Computed values

r2SCAN predicts that AlCuMg₂Te₄ [I4̄2m] has a lattice thermal conductivity in its best direction at 300 K by the Boltzmann equation in r2SCAN of 7.26 W/(m K). r2SCAN gives Cd3InAlO6 [R3m] a lattice thermal conductivity in its best direction at 300 K by the Boltzmann equation in r2SCAN of 8.48 W/(m K). r2SCAN predicts that BiLa₃S₆ [P2₁/m] (temperature: 300) has a lattice thermal conductivity in its best direction at 300 K by the Boltzmann equation in r2SCAN of 1.55 W/(m K), a mean lattice thermal conductivity with one isotope of each element at 300 K by the Boltzmann equation in r2SCAN of 1.08 W/(m K), a share of the heat-carrying phonons' scattering that is by four-phonon collisions at 300 K by the Boltzmann equation in r2SCAN of 15.4 %, a free path beyond which half of the heat is carried at 300 K by the Boltzmann equation in r2SCAN of 5.4 nm, a lattice thermal conductivity along a at 300 K by the Boltzmann equation in r2SCAN of 0.89 W/(m K) and a lattice thermal conductivity along b at 300 K by the Boltzmann equation in r2SCAN of 1.55 W/(m K). r2SCAN predicts that ordered Cd₀.₂Zn₀.₈S [I4̄] (temperature: 300) has a lattice thermal conductivity in its best direction at 300 K by the Boltzmann equation in r2SCAN of 14.10 W/(m K), a mean lattice thermal conductivity with one isotope of each element at 300 K by the Boltzmann equation in r2SCAN of 14.28 W/(m K), a share of the heat-carrying phonons' scattering that is by four-phonon collisions at 300 K by the Boltzmann equation in r2SCAN of 15.9 %, a free path beyond which half of the heat is carried at 300 K by the Boltzmann equation in r2SCAN of 274.3 nm, a lattice thermal conductivity along a at 300 K by the Boltzmann equation in r2SCAN of 14.10 W/(m K) and a lattice thermal conductivity along b at 300 K by the Boltzmann equation in r2SCAN of 14.10 W/(m K). r2SCAN predicts that Be2SnSiP4 [I-4] has a lattice thermal conductivity in its best direction at 300 K by the Boltzmann equation in r2SCAN of 46.27 W/(m K). r2SCAN+rVV10 gives Br₂PdTe [P1̄] a lattice thermal conductivity in its best direction at 300 K by the Boltzmann equation in r2SCAN of 2.58 W/(m K). r2SCAN predicts that Cd₃SSe₂ [Cc] has a lattice thermal conductivity in its best direction at 300 K by the Boltzmann equation in r2SCAN of 7.06 W/(m K), a mean lattice thermal conductivity with one isotope of each element at 300 K by the Boltzmann equation in r2SCAN of 6.81 W/(m K), a share of the heat-carrying phonons' scattering that is by four-phonon collisions at 300 K by the Boltzmann equation in r2SCAN of 37.0 %, a free path beyond which half of the heat is carried at 300 K by the Boltzmann equation in r2SCAN of 230.4 nm, a lattice thermal conductivity along a at 300 K by the Boltzmann equation in r2SCAN of 6.95 W/(m K) and a lattice thermal conductivity along b at 300 K by the Boltzmann equation in r2SCAN of 6.29 W/(m K). r2SCAN+rVV10 predicts that Rb₂Te₃Zr [P2₁/c] has a lattice thermal conductivity in its best direction at 300 K by the Boltzmann equation in r2SCAN of 0.61 W/(m K). r2SCAN+rVV10 predicts that chalcopyrite silver aluminium diselenide [I4̄2d] has a lattice thermal conductivity in its best direction at 300 K by the Boltzmann equation in r2SCAN of 0.76 W/(m K). r2SCAN+rVV10 predicts that InS₃Si [P3̄1m] has a lattice thermal conductivity in its best direction at 300 K by the Boltzmann equation in r2SCAN of 6.84 W/(m K). r2SCAN gives BeHgS₂ [I4̄2d] a lattice thermal conductivity in its best direction at 300 K by the Boltzmann equation in r2SCAN of 2.15 W/(m K) and a rise in the lattice thermal conductivity in r2SCAN at 300 K with one isotope of each element of 0.5 %. r2SCAN gives H₄MgSr [Cmc2₁] a lattice thermal conductivity in its best direction at 300 K by the Boltzmann equation in r2SCAN of 5.32 W/(m K). r2SCAN+rVV10 gives BaKSb [P6̄2m] a lattice thermal conductivity in its best direction at 300 K by the Boltzmann equation in r2SCAN of 0.95 W/(m K). r2SCAN predicts that Mg₃N₄SiSr [Cm] (temperature: 300, grain: 20) has a lattice thermal conductivity in its best direction at 300 K by the Boltzmann equation in r2SCAN of 13.65 W/(m K), a mean lattice thermal conductivity with one isotope of each element at 300 K by the Boltzmann equation in r2SCAN of 9.78 W/(m K), a share of the heat-carrying phonons' scattering that is by four-phonon collisions at 300 K by the Boltzmann equation in r2SCAN of 4.0 %, a free path beyond which half of the heat is carried at 300 K by the Boltzmann equation in r2SCAN of 47.9 nm, a lattice thermal conductivity along a at 300 K by the Boltzmann equation in r2SCAN of 6.68 W/(m K) and a lattice thermal conductivity along b at 300 K by the Boltzmann equation in r2SCAN of 13.65 W/(m K). r2SCAN+D4 predicts that BiS₂ (bismuth disulfide) [C2/m] has a lattice thermal conductivity in its best direction at 300 K by the Boltzmann equation in r2SCAN of 2.64 W/(m K). r2SCAN predicts that BaGa₂Se₄ [Cccm] has a lattice thermal conductivity in its best direction at 300 K by the Boltzmann equation in r2SCAN of 4.07 W/(m K). r2SCAN predicts that chalcopyrite lithium aluminum ditelluride has a lattice thermal conductivity in its best direction at 300 K by the Boltzmann equation in r2SCAN of 8.56 W/(m K). r2SCAN gives Cu3AsSe2S2 [Pmn21] (temperature: 300) (remark: without scattering by electrons) a lattice thermal conductivity in its best direction at 300 K by the Boltzmann equation in r2SCAN of 4.19 W/(m K), a mean lattice thermal conductivity with one isotope of each element at 300 K by the Boltzmann equation in r2SCAN of 3.84 W/(m K), a lattice thermal conductivity along a at 300 K by the Boltzmann equation in r2SCAN of 3.83 W/(m K), a lattice thermal conductivity along b at 300 K by the Boltzmann equation in r2SCAN of 3.43 W/(m K) and a lattice thermal conductivity along c at 300 K by the Boltzmann equation in r2SCAN of 4.19 W/(m K). r2SCAN gives Cs₂MgSnTe₄ [I4̄2m] a lattice thermal conductivity in its best direction at 300 K by the Boltzmann equation in r2SCAN of 1.45 W/(m K). r2SCAN+rVV10 predicts that Ga2SbSe4 [P4/nnc] has a lattice thermal conductivity in its best direction at 300 K by the Boltzmann equation in r2SCAN of 3.87 W/(m K). r2SCAN gives BaSb [P6̄2m] a lattice thermal conductivity in its best direction at 300 K by the Boltzmann equation in r2SCAN of 2.09 W/(m K). r2SCAN predicts that orthorhombic magnesium silicon nitride [Pna2₁] has a lattice thermal conductivity in its best direction at 300 K by the Boltzmann equation in r2SCAN of 60.92 W/(m K). r2SCAN predicts that CIn₂S [I4̄2d] has a lattice thermal conductivity in its best direction at 300 K by the Boltzmann equation in r2SCAN of 16.65 W/(m K). r2SCAN predicts that AlCdNO [Pmc2₁] has a lattice thermal conductivity in its best direction at 300 K by the Boltzmann equation in r2SCAN of 26.15 W/(m K).